C16H8Br2O4 (C2/c)
functional: r²SCAN+rVV10
b-axis hole mass mh,b: 2.5 m₀
hole effective mass mh* normal to the (001) plane: 12 m₀
mh* along a: 42 m₀

Co₂NiAgF₈ (Cmmm)
functional: r²SCAN+U
E above hull: 28 meV per atom
mass density: 4.96 g/cm3

CuPd₁₄W (P4/mmm)
functional: r2SCAN
ratio of absorption cross-section to particle volume for a small sphere suspended in water at wavelengths of 400 to 700 nm: 13 μm²/μm³
ratio of absorption cross-section to particle volume for a small sphere suspended in water at wavelengths of 700 to 1350 nm: 2.6 μm²/μm³

CoFeRh4S8 (F-43m)
functional: r2SCAN
bulk modulus K: 106 GPa